crystal  symmetry  case  theory  remark  result
Ga2O3 in the amorphous phase  -  Ga atom (bonded to 6 O; 3.96 Å from the defect) at an O vacancy with one H 3.0 Å away (charge -1; as H on metal; the missing O was bonded to 3 Ga; the metals nearest to the vacant site are Ga at 1.0 Å, Ga at 1.8 Å, Ga at 2.5 Å, Ga at 3.0 Å and Ga at 3.2 Å)  HSE06 on r2SCAN geometries  such values missed their lab check; a learned potential made the glass; metals trap two of the electrons; includes a lasting rearrangement of the glass  ⁷¹Ga quadrupole coupling C_Q (eQV_zz/h) 16.0 MHz
gallium zinc oxide (amorphous, 1 Ga per 1 Zn)  -  O atom (neighbours Ga at 1.88 Å (which has 5 O), Zn at 1.91 Å (4 O), Zn at 1.98 Å (5 O), Zn at 2.34 Å (5 O)), sample 4, generated by quenching, no defect introduced  LAK ΔSCF on r2SCAN geometries  not checked against measurements; a learned potential made the glass  O 1s core-level binding energy shift relative to the O average in the defect-free film -0.34 eV
cubic indium sesquioxide  -  complex of zirconium at the indium position and nitrogen at the oxygen position, charge-state-specific ground-state geometry  DD-r2SCAN  not checked against measurements  relaxation volume ΔV_rel of the 0 charge state 1.5 Å^3; minimum dE_f/dε over defect orientations for biaxial tensile strain in the (001) plane, charge state 0 -28 meV/%; max. slope of formation energy vs. (001) biaxial tensile strain across orientational variants of the defect, charge 0 -9 meV/%; rate of change of the formation energy with uniaxial-stress tensile strain along [110], q = 0, lowest value over orientations -18 meV/%; maximum ∂E_form/∂ε over orientations, uniaxial tension along [110] with lateral relaxation, charge state 0 -1 meV/%
GaP (gallium(III) phosphide)  -  complex of oxygen at the phosphorus position and oxygen at the phosphorus position, charge +2, C2v symmetry, local vibrational mode: the 6th highest of 6 found about its light atoms, shared by the defect's O and O, in a phonon gap  DFT-r2SCAN  -  4th highest kinetic energy distribution (KED) fraction among the 4 gallium atoms 2.03 Å from the defect's oxygen 0.03; vibration angle from a ⟨111⟩ direction for the other defect O atom 6 deg
an N vacancy near the interface of Al2O3 on Al0.25Ga0.75N(0001)  -  1.5 Å into the Al0.25Ga0.75N from interface 1, the Ga face, (0001), of Al0.25Ga0.75N against Al2O3  DFT-HSE06  one site in one model; a metastable level; this method missed its lab check  trap energy ET − EV for the 0/-1 transition, with respect to the Al0.25Ga0.75N valence band 3.33 eV
As dangling bond with three Ga back bonds close to the interface of HfO2 on (110) GaAs  -  1.3 Å into the GaAs from interface 1, the upper (110) face of GaAs against HfO2, total charge +1, reaction: As-H + H in a bond of the channel → bare As + H2  DFT-r2SCAN  one path at one site in one model; the bonds that change differ from those named; not checked against measurements  Ea (forward) 1.68 eV
ZnInGaO4 (indium gallium zinc oxide)  No. 160  tungsten at the zinc position, ordered model, q = +4, n_def = 1×10²⁰ cm⁻³, without phonon-carrier scattering  PBEsol (partly with r2SCAN force constants) + T-matrix and Boltzmann transport  the same calculation in r2SCAN missed its lab check on dopants that give free carriers; the defect's scattering is probably a little low; the real, disordered material conducts heat much less well  defect contribution to the mean phonon scattering rate at 0.5 THz 0.10 ns⁻¹; defect contribution to the mean phonon scattering rate at 1 THz 2.2 ns⁻¹
CH3O adsorbed on the (10-15) surface of ruthenium precovered with 1.2 dmpd per nm²  -  1.69 nm² cell, dmpd: 2,4-dimethylpentadienyl  optB88-vdW//rev-vdW-DF2  the same calculation in rev-vdW-DF2 missed its lab check on clean surfaces  ΔEf (vs. CH4(g), H2O(g), H2(g)) -0.02 eV
H_i defect in amorphous In-W oxide, cation ratio In:W = 5:1  -  average over samples  DD-PBE0 + transition-state theory with r2SCAN prefactors  a learned potential made the glass; the activation energy is too high, to judge by measurements on In-Ga-Zn oxides  log₁₀ D_eff (cm² s⁻¹) at 100 °C, accounting for trapping in charge state -1, with the Fermi level at the conduction-band minimum -21.7; log₁₀ D_eff (cm² s⁻¹) at 200 °C, accounting for trapping in charge state -1, with the Fermi level at the conduction-band minimum -17.2; log₁₀ D_eff (cm² s⁻¹) at 300 °C, accounting for trapping in charge state -1, with the Fermi level at the conduction-band minimum -14.3; log₁₀ D_eff (cm² s⁻¹) at 400 °C, accounting for trapping in charge state -1, with the Fermi level at the conduction-band minimum -12.3
H-passivated Ge(100)-2×1 surface made up of H–Ge–Ge–H dimers  -  band of the rock of CH2 bonded to C and N (mixed with the rock of CH3 bonded to C; the lower in wavenumber of 2 such; 2 modes per cell) at the reacting site after the step Ge-H* + Hf(NEtMe)4 → Ge-Hf(NEtMe)3* + HNEtMe, simulation cell of 1.3 nm²  r2SCAN+rVV10  not checked against measurements; the product may have lower forms  absolute IR intensity A per cell (E-field perpendicular to the surface) 0.5 km/mol
GeSe glass  -  reaction Ge-Se + CH3OH → Ge-OCH3 + H-Se of one molecule with one Ge-Se bond, lowest identified by screening such bonds  r2SCAN on r2SCAN+rVV10 geometries  the same calculation in r2SCAN+rVV10 missed its lab check on reaction energies; a learned potential made the glass  energy of the product minus that of the free molecule plus the empty glass 0.81 eV
ordinary Si-Si bond with one extra S, near the interface of Si4O5N2 with Si(001)  -  distance from interface 2 into the amorphous Si4O5N2: 0.1 Å  DFT-r2SCAN  one site in one model; one charge is only metastable; the passivant doesn't stay bonded at the defect; includes a wider rearrangement of the stack; the same calculation in HSE06 missed its lab check  E(0/-1) − EV, with EV of Si 1.80 eV; E(0/-2) − EV, with EV of Si 1.30 eV; E(-1/-2) − EV, with EV of Si 0.80 eV
zinc blende Al0.75Sc0.25N with Si on 8.33% of the cation sites and C on 8.33% of the anion sites  -  stress-free, one quasi-random Al32Sc12Si4C4N44 cell  DFT-r2SCAN  not checked against measurements  energy relative to the wurtzite phase 101.8 meV per formula unit
alpha-aluminium oxide  No. 167  complex of yttrium at the aluminum position and magnesium at the aluminum position, charge +2, spin 3/2, about C1 symmetry, nucleus: O with 3 Al at 1.89 to 2.14 Å, with the most spin  r2SCAN on HSE06 geometries  in a test radical the isotropic part was over 25% off the all-electron value  isotropic ¹⁷O HFCC -28.4 MHz; electron–nuclear dipolar coupling constant T for ¹⁷O (A∥ = A_iso + 2T) -33.0 MHz
bare Co(0001)  -  reaction WCl5 → WCl4* + Cl* (dissociative adsorption), 0.84 nm² cell  rev-vdW-DF2//r2SCAN+rVV10  r2SCAN+rVV10 missed its lab check on barriers; its electronic state is in doubt  surface reaction barrier from the adsorbed reactant, E_act 0.16 eV; reverse barrier height Eb,rev 0.24 eV
polar orthorhombic ZrO2 (space group Pca2₁)  -  (101)-oriented film at 0% biaxial strain, lowest unconstrained polarization-switching path found for 32 formula units  DFT-r2SCAN  not checked against measurements; its saddle is one of uniform reversal  polarisation switching barrier 42.0 meV per formula unit
OSiMe3- and OH-terminated amorphous SiO2 (2.1 and 2.1 per nm², respectively)  -  surface C atom (bonded to 3 H, and to B of the adsorbate; 0.3 Å below the adsorbate-free surface's top heavy atom) beside reacted BCl3 (split into CH3BCl2 (with CH3 from the slab, with no bond to the surface) and Cl (on Si)), adsorbate coverage of 0.69 per nm²  HSE06 ΔSCF on r2SCAN+rVV10 geometries  its lab check passed, but had no case like this; one small patch, and a learned potential made the glass; the surface is metastable, as it has a lower form; other products may be lower  C 1s core ionization energy (relative to the vacuum level of the surface with no adsorbate, calibrated using one experimental peak) 289.40 eV
ZnTe (zinc telluride)  -  vacancy on Te's site, defect charge of +2  DFT-r2SCAN  a lower structure may have been missed; this charge state may not be the stable one  distance from the vacancy site to its 4 nearest Zn neighbors 3.29 angstrom
gaseous NbFCl  -  name: chlorofluoroniobium  binary-encounter-Bethe (BEB) theory on G0W0 levels//ωB97X-D3(BJ)  not checked against measurements  10 eV total electron ionisation (EI) cross-section 0.346 Å²; 12 eV total electron ionisation (EI) cross-section 0.850 Å²; 15 eV total electron ionisation (EI) cross-section 2.18 Å²; 20 eV total electron ionisation (EI) cross-section 4.44 Å²; 30 eV total electron ionisation (EI) cross-section 7.25 Å²; 50 eV total electron ionisation (EI) cross-section 9.39 Å²
GaN (gallium(III) nitride)  -  calcium at the gallium position, charge 0, spin 1/2, about Cs symmetry, nucleus: N with 4 Ga at 1.93 to 1.96 Å, 2.89 Å from the atom with the most spin, mean of 2 alike  DFT-HSE06  -  p-projected spin magnetization within the atom's PAW sphere 0.044 electrons
amorphous In-Ga-Zn oxide (In:Ga:Zn = 2:1:1)  -  O atom (bonded to 2 In, 1 Ga and 1 Zn; 3.45 Å from the defect) at an O vacancy with one H 2.6 Å away (charge -1; as H on metal; the missing O was bonded to 2 In and 2 Zn; the metals nearest to the vacant site are Zn at 1.6 Å, In at 1.9 Å, In at 2.1 Å, Zn at 2.5 Å and Zn at 3.5 Å)  HSE06 on r2SCAN geometries  such values missed their lab check; a learned potential made the glass; metals trap two of the electrons, and in HSE06 such forms are almost never as stable as charge +1  NQCC C_Q for ¹⁷O -1.41 MHz
Rh (metallic rhodium)  No. 225  cleavage through a sheet of Os on Rh sites in the (111) plane, Os coverage 4.0 atoms nm⁻² or 1 per 4 primitive 1×1 cells, no net cell charge, cleavage through a 2.19 Å interlayer gap  DFT-r2SCAN  not checked against measurements; r2SCAN probably overstates the clean faces' magnetism  change in rigid work of separation per Os atom relative to the pure crystal 0.49 eV; ideal cleavage strength (rigid separation) 37.2 GPa; relative change in peak traction with respect to the pure crystal 7.8 %
CrSi2  P6222  C40 structure, in tension along [10-10], other stresses relaxed  DFT-r2SCAN  -  lateral strain normal to both the tensile axis and [-12-10] at 1% elongation -0.2 %; lateral strain normal to both the tensile axis and [-12-10] at 2.5% elongation -0.5 %; lateral strain normal to both the tensile axis and [-12-10] at 5% elongation -1.0 %; lateral strain normal to both the tensile axis and [-12-10] at 7.5% elongation -1.5 %; lateral strain normal to both the tensile axis and [-12-10] at 10% elongation -2.0 %; lateral strain normal to both the tensile axis and [-12-10] at 12.5% elongation -2.5 %
the reactant complex of the gas-phase insertion TaF5 + SiHCl → Ta(SiHClF)F4  -  singlet  ωB97M-V//ωB97X-D3(BJ)  not checked against measurements  ΔH(298 K) relative to separated reactants -86.0 kJ mol⁻¹
monoclinic HfO2(-111) hydroxylated to 2.3 terminal OH/nm² and 2.3 bridging OH/nm²  -  reaction O-ZrCl3* + H2O → O-ZrCl2(OH)* + HCl (co-reactant's ligand exchange; following O-H* + ZrCl4 → O-ZrCl3* + HCl; the grafted Zr is bonded to two O and one OH of the surface), simulation cell of area 1.31 nm²  r2SCAN+rVV10  this method missed its lab check on barriers; a higher saddle may lie on the way; the barrier may be largely the molecule's release from another site  E(TS) − E(adsorbed reactants) 1.69 eV; ETS relative to the separated reactants 0.18 eV; reverse barrier from the adsorbed products 0.40 eV; overall Ea (max. rise from any state to a later state, incl. desorption) 1.89 eV
diffusion of the B interstitial or interstitialcy along the Σ5 (310)[001] symmetric tilt grain boundary in diamond-cubic Si  -  Q = 0  DFT-HSE06  not checked against measurements  migration barrier Em, [001] direction 0.84 eV; migration barrier Em, [1-30] direction 1.01 eV
bare hexagonal La2O3(0001)  -  surface O atom (bonded to 4 La; 0.8 Å below the adsorbate-free surface's top heavy atom) beside intact adsorbed HfCl4, coverage 0.83 per nm²  HSE06 ΔSCF on r2SCAN+rVV10 geometries  its lab check passed, but had no case like this; the substrate's O line converged slowly; a little less sure, as it converged slowly  O 1s binding energy shift relative to the substrate peak -0.05 eV
single gold adatom on a bare InP(110) surface  -  -  transition-state theory on r2SCAN+rVV10  this method missed its lab check on barriers  hopping rate per path in the easiest direction at 25 °C 6.8e+08 s⁻¹; hopping rate per path in the easiest direction at 100 °C 3.1e+09 s⁻¹; hopping rate per path in the easiest direction at 250 °C 1.7e+10 s⁻¹; hopping rate per path in the easiest direction at 400 °C 4.5e+10 s⁻¹
isolated Fe atom adsorbed at the B-type ledge of Cu(111) (triangular microfacet geometry)  -  -  transition-state theory on r2SCAN+rVV10  this method missed its lab check on barriers; only a scale, as the barrier is under 3 kT  Γ_hop per path on the terrace at 25 °C 2.9e+11 s⁻¹; Γ_hop per path on the terrace at 100 °C 4.3e+11 s⁻¹; Γ_hop per path on the terrace at 250 °C 6.7e+11 s⁻¹; Γ_hop per path on the terrace at 400 °C 8.7e+11 s⁻¹
bare W(110)  -  C atom (bonded to 2 H, N and C; one of 3 alike) of intact adsorbed Hf(NEtMe)4, coverage 0.67 per nm²  r2SCAN ΔSCF on r2SCAN+rVV10 geometries  its lab check passed, but had no case like this  C 1s core-level binding energy relative to EF (calibrated against one experimental peak) 285.62 eV
clean (110) facet of In0.5Ga0.5As  -  etch step *GaBr2 + HBr(g) → *GaBr2-Br + H (on 1 As), where Br is shared with In (HBr splitting its H-Br bond; once the site has reacted with 2 HBr), in-plane cell area of 1.46 nm²  transition-state theory on r2SCAN+rVV10  not checked against measurements; the alloy is an ordered stand-in; the molecule first splits at other atoms  base-10 logarithm of the reaction rate in s⁻¹ per unoccupied site, starting from the gaseous reactant at 1 Torr and 600 °C 4.6; log10(k/s⁻¹) at 25 °C, from an intermediate -5.0; log10(k/s⁻¹) at 250 °C, from an intermediate 2.6; log10(k/s⁻¹) at 600 °C, from an intermediate 6.7
indium zinc oxide (amorphous, 2 In per 1 Zn)  -  In atom (bonded to 6 O; to 5 O without the defect; 2.54 Å from the defect) at two interstitial H from a split H2 (charge 0; as one H on metal and a hydroxyl; the metals nearest to either H are Zn at 1.6 Å, Zn at 2.4 Å, In at 2.5 Å, Zn at 2.6 Å and In at 2.7 Å)  LAK on r2SCAN geometries  such values missed their lab check, which had only other elements; a learned potential made the glass; the sign means little, as η is near 1  QCC C_Q for In-115 109 MHz